Simulation summary

compound	symmetry	system	functional	remark	result	experimental value
gas-phase reaction Mo2Cl10 → 2 MoCl5	-	-	r2SCAN-D4//PBE0-D3(BJ)	not checked against measurements; a ground state's spin is unsure	ΔH_diss(298 K) 51.9 kJ mol⁻¹	-
gas-phase dissociation BH2(NHtBu) → BH(NHtBu) + H	-	-	ωB97M-V//ωB97X-D3(BJ)	not checked against measurements	bond cleavage energy at 0 K 4.54 eV	-
reaction H2* → 2 H* on Si-terminated tetragonal MoSi2(112) precovered with 3.2 CH per nm²	-	slab cell with a surface area of 1.24 nm²	harmonic transition-state theory on RPBE//rev-vdW-DF2	the surface itself rearranges	200 °C forward rate constant, log10(k/s⁻¹) 4.0; 300 °C forward rate constant, log10(k/s⁻¹) 5.1; 400 °C forward rate constant, log10(k/s⁻¹) 5.8; log10(k_rev/s⁻¹) at 300 °C, per site at unit coverages -3.0; log10(reaction probability per collision from the gas) at 300 °C, site blocking by the layer ignored -7.7	-
bare Cu(111) versus amorphous Al2O3 with 7.2 OH per nm²	-	initial uptake of trichloro(cyclopentadienyl)hafnium with no inhibitor, precursor at 10 Pa	transition-state theory on optB88-vdW//r2SCAN+rVV10 (no better than guessing on published processes)	r2SCAN+rVV10 missed its lab check on sticking probabilities; first steps on ideal surfaces, not a film's selectivity; one patch of a glass that a learned potential made; the limits are for a further step that takes 1 s or no time; the slab has a lower form; this approach missed its lab check on selectivity; uptake on Al2O3 may be too high	lower limit of log10 of the uptake-rate ratio Cu(111)/Al2O3 at 150 °C -8.9; lower limit of log10 of the uptake-rate ratio Cu(111)/Al2O3 at 250 °C -10.6; lower limit of log10 of the uptake-rate ratio Cu(111)/Al2O3 at 350 °C -11.7; upper bound for the uptake rate on Cu(111) relative to that on Al2O3, as log10, at 150 °C 0.0; upper bound for the uptake rate on Cu(111) relative to that on Al2O3, as log10, at 250 °C -0.3; upper bound for the uptake rate on Cu(111) relative to that on Al2O3, as log10, at 350 °C -0.8	-
CuAu-type In0.5Ga0.5As	-	Pt dopant on a Ga site, total magnetization (μB): 1 for q = 0, 0 for q = -1	DD-r2SCAN	such values missed their lab check	luminescence band width at 0 K for capture of a hole by the defect with charge -1 0.10 eV	-
amorphous MoO3 surface (4.1 OH nm⁻²) representing the native oxide on Mo relative to the amorphous SiO2 surface (4.1 OH nm⁻²)	-	initial uptake of HfCl4 after the inhibitor butanethiol (100 Pa; a full layer wherever it stays), 10 Pa precursor partial pressure	transition-state theory on rev-vdW-DF2//r2SCAN+rVV10 (no better than guessing on published processes)	this method missed its lab check on sticking probabilities; first steps on ideal surfaces, not a film's selectivity; one patch of a glass that a learned potential made; the slab has a lower form; this approach missed its lab check on selectivity	log₁₀ of the uptake selectivity ratio, oxidized Mo over SiO2, at 150 °C -0.1; log₁₀ of the uptake selectivity ratio, oxidized Mo over SiO2, at 250 °C 0.0	-
O-transfer step from adsorbed CCO to the Mo(110) surface, CCO* → C2* + O*	-	-	r2SCAN+rVV10//rev-vdW-DF2	the same calculation in rev-vdW-DF2 missed its lab check	activation energy from the adsorbed reactant 0.51 eV	-
Ag in place of one Co atom 0.1 Å below the Co/Si-terminated CoSi(100) surface	-	-	BEEF-vdW on rescaled rev-vdW-DF2 geometries	the same calculation in rev-vdW-DF2 missed its lab check on pure metals; the clean slab may be magnetic	substitution energy ΔE_sub (Ag source: solid Ag, Co sink: bulk ferromagnetic Co) 0.74 eV	-
TiN(100) (clean surface)	-	reaction WF6 → WF5* + F* at a full inhibitor layer of acetic acid (bound by AcOH → C2H3O2* + ½ H2; 5.6 per nm²), in-plane cell area 1.78 nm²	r2SCAN+rVV10	not checked against measurements; other bonds change too; the inhibitors move aside, over an unknown barrier	reaction energy from the separated reactants to the adsorbed products -0.81 eV	-
c-indium sesquioxide	-	W dopant on an In site, 24d site, 6-fold O coordination, mean distance 2.19 Å	r2SCAN	-	QTAIM charge of the W atom with the defect in the +3 charge state 3.12 e	-
gas-phase reaction [InMe2(NMe2)]2 → 2 InMe2(NMe2)	-	-	PBE0-D3(BJ)	not checked against measurements	enthalpy of dissociation at 298 K 193.8 kJ mol⁻¹; ΔS of reaction at T = 298 K and p = 1 bar 211 J/(mol K)	-
the reaction (Cp)* → CHCHCHCHCH* on Si-terminated CoSi2(111)	-	-	harmonic transition-state theory on r2SCAN+rVV10//rev-vdW-DF2	the same calculation in rev-vdW-DF2 missed its lab check on barriers	200 °C forward rate constant, log10(k/s⁻¹) 3.4; 300 °C forward rate constant, log10(k/s⁻¹) 5.1; 400 °C forward rate constant, log10(k/s⁻¹) 6.2; lg(k_rev/s⁻¹) at 300 °C 3.7	-
adlayer of dmbd on Ru(10-11)	-	1.59 nm² cell, dmbd: 2,3-dimethylbutadiene	rev-vdW-DF2	-	work function Φ at 0.6 nm⁻² 4.58 eV; average QTAIM (Bader) charge per adsorbate at 0.6 nm⁻² -0.40 e; work function Φ at 1.3 nm⁻² 3.98 eV; average QTAIM (Bader) charge per adsorbate at 1.3 nm⁻² -0.54 e; work function Φ at 1.9 nm⁻² 3.81 eV; average QTAIM (Bader) charge per adsorbate at 1.9 nm⁻² -0.50 e	-
GaAs (gallium monoarsenide)	F-43m	under uniaxial strain perpendicular to (111), in-plane lattice parameters fixed	r2SCAN	-	effective elastic modulus of the slowest sound wave at tensile strain ε = 9% 26.4 GPa; effective elastic modulus of the slowest sound wave at tensile strain ε = 12% 23.6 GPa	-
zinc-blende indium monoantimonide	F-43m	Zn dopant on an In site	DD-RSH-CAM + a hydrogenic model with r2SCAN's band mass	an unsure finite-size correction; spin-orbit coupling matters here, and is left out; this method missed its lab check	acceptor ionization energy (0/1-) 0.02 eV; (0/1-) thermodynamic transition level below the conduction band edge 0.42 eV	InSb (F-43m): defect level above the valence band = 10 meV (for Zn, acceptor), defect level above the valence band = 0.0091 eV (for Zn, acceptor)
atomic H adsorbed on α-quartz SiO2(0001) with 9.7 F per nm²	-	surface concentration 0.70E14 cm-2	rev-vdW-DF2//r2SCAN+rVV10	not checked against measurements	adsorption energy, negative when adsorption is favourable -0.06 eV; adsorption energy relative to ½ H2 2.37 eV	-